{"formula": "4H-SiC", "sg": "P63mc", "case": "N on C's site next to a vacancy of Si, 4H polytype, charge 0, spin 3/2, on the hexagonal site of C and the quasi-cubic site of Si, about Cs symmetry, nucleus: Si with 4 C at 1.84 to 1.89 Å, 1.84 Å from the atom with the most spin, mean of 3 alike", "xc": "r2SCAN on HSE06 geometries", "remark": "a state with opposed spins is lower; not HSE06's ground state", "Voronoi spin population of the atom [electrons]": 0.006}
{"formula": "Si", "case": "Ge_{Si}–Zn_{Si} complex, charge 0, spin 1, about Cs symmetry, nucleus: Si with 3 Si at 2.35 to 2.36 Å and 1 Ge at 2.40 Å, 2.4 Å from the atom with the most spin, mean of 2 alike", "xc": "hybrid DFT (HSE06)", "remark": "the ground state is unsure", "Voronoi spin population of the atom [electrons]": 0.044, "s-projected spin magnetization within the atom's PAW sphere [electrons]": 0.001, "p-projected spin magnetization within the atom's PAW sphere [electrons]": 0.016, "d contribution to the site's PAW-sphere spin magnetisation [electrons]": 0.003}